Simulation summary

Q: What does r²SCAN give for BaYPt₂P₂ in P-3m1?
A: The colour CIELAB (L*) is 71, the colour CIELAB (a*) is -2, the colour CIELAB (b*) is 17 and the colour CIELAB (C*) is 17.

Task: estimate the r²SCAN result for CaCu4Au8 in I4/mmm.
Answer: colour CIELAB (L*) 83, colour CIELAB (a*) 5, colour CIELAB (b*) 10 and colour CIELAB (C*) 11

Q: What does r²SCAN give for Y₂CuGe₃ in Fmmm?
A: The colour CIELAB (L*) is 79, the colour CIELAB (a*) is 0.00, the colour CIELAB (b*) is 5 and the colour CIELAB (C*) is 5.

Q: What does r²SCAN give for Sc4RhPt3 in P4/mmm?
A: The colour CIELAB (L*) is 76, the colour CIELAB (a*) is 7, the colour CIELAB (b*) is 35 and the colour CIELAB (C*) is 36.